Calculated properties

| crystal | symmetry | case | theory | wavenumber of the lowest-lying optical phonon at the Brillouin zone centre (negative if imaginary) [cm⁻¹] |
|---|---|---|---|---|
| Cd5S3Te2 | I-4m2 | -1.5% uniaxial strain along [001] | Stillinger-Weber (force field) | 51.68 |